Calculated properties

1. intermetallic SrPd2Zn2 (I4/mmm): r2SCAN bulk elastic modulus 79 GPa
2. ZrOsTe (F-43m): r2SCAN bulk elastic modulus 161 GPa